Simulation summary

Calculations on the Zr4HfC4N(001) surface in #139 (11.6 Å thick layer) with r²SCAN yield a near-Fermi-level density of states (DOS, window half-width ≈ 0.2 eV) of 0.174 states/eV per atom.
With LDA, we obtain for the (110) surface of Y4ZnAl3 in P4/mmm (10.0 Å film) a near-Fermi-level density of states (DOS, window half-width ≈ 0.2 eV) of 0.645 states/eV per atom.
Calculations on the Al3CuSc2YGe2(010) surface in #38 (5.9 Å thick layer) with PBEsol yield a near-Fermi-level density of states (DOS, window half-width ≈ 0.2 eV) of 0.304 states/eV per atom.
Calculations on Cu4Ni2Ca in #139 with r²SCAN+rVV10 yield a near-Fermi-level density of states (DOS, window half-width ≈ 0.2 eV) of 0.536 states/eV per atom.
With OFR2, we obtain for TaRh2 in Cmmm a near-Fermi-level density of states (DOS, window half-width ≈ 0.2 eV) of 0.488 states/eV per atom.
With PBEsol, we obtain for the YB2C2(101) surface in #140 (10.6 Å thick layer) a near-Fermi-level density of states (DOS, window half-width ≈ 0.2 eV) of 0.184 states/eV per atom.
With PBEsol, we obtain for the RhZnF6(10-10) surface in #148 (4.3 Å thick layer) a near-Fermi-level density of states (DOS, window half-width ≈ 0.2 eV) of 0.802 states/eV per atom, a near-EF spin polarization of -88.81 % and a highest spin magnetic moment among all atomic sites of 0.686 Bohr magnetons.
Calculations on a (100) slab of NiRu2Mo (thickness ≈ 8 Å, indexed as {11-20} in the underlying hexagonal cell) with r²SCAN yield a near-Fermi-level density of states (DOS, window half-width ≈ 0.2 eV) of 1.108 states/eV per atom.
Calculations on the Al5Ni2Zr(100) surface in #139 (10.0 Å thick layer) with SG4 yield a near-Fermi-level density of states (DOS, window half-width ≈ 0.2 eV) of 0.444 states/eV per atom.
Calculations on the NiCaO3(11-20) surface in #167 (10.6 Å thick layer) with PBEsol yield a near-Fermi-level density of states (DOS, window half-width ≈ 0.2 eV) of 0.631 states/eV per atom.
Calculations on the Pd3MnMg2(10-10) surface in #164 (3.8 Å thick layer) with PBEsol (remark: not the ground state; doubtful) yield a near-Fermi-level density of states (DOS, window half-width ≈ 0.2 eV) of 0.423 states/eV per atom.
With PBEsol+SOC, we obtain for a (100) slab of AlIr4 (parent-cubic {310} orientation, with a thickness of about 9 Å) a near-Fermi-level density of states (DOS, window half-width ≈ 0.2 eV) of 0.926 states/eV per atom.